We ran r2SCAN+rVV10 shifted to the HSE06 gap on Rb3InSb2 (space group Ibam) and found that its long-wavelength index of refraction is 2.71, its high-frequency dielectric constant ε_∞ is 7.34, its index of refraction at 589 nm is 3.10, its Δn (long-wavelength limit) is 0.158, its refractive-index anisotropy at 589 nm is 0.450 and its photon energy hν at the 1 per micron onset of direct absorption is 1.40 eV. When ScTi2TaN4 (space group P2/m) is calculated with r2SCAN, the N 2p electron count per atom (filled states) is 4.2 and the centroid of the occupied N 2p PDOS (E_F = 0) is -5.61 eV. When Sc2PtS (space group Cmcm) is calculated with r2SCAN, the volume-normalized absorption cross section of a small nanosphere in water (400–700 nm) is 16 μm²/μm³ and the volume-normalized absorption cross section of a small nanosphere in water (700–1350 nm) is 12 μm²/μm³. We ran r2SCAN on Pd4PtCu7 (space group P-3m1) and found that its absorptive part of the interband relative permittivity at 0.5 eV is 66, its absorptive part of the interband relative permittivity at 0.75 eV is 44, its absorptive part of the interband relative permittivity at 1 eV is 36, its absorptive part of the interband relative permittivity at 1.25 eV is 30, its absorptive part of the interband relative permittivity at 1.5 eV is 23 and its absorptive part of the interband relative permittivity at 2 eV is 15.